Simulation summary

We ran r2SCAN+rVV10 on a sheet of SnSc2Se4 (remark: doubtful) and found that its electron affinity (EA) is 4.93 eV.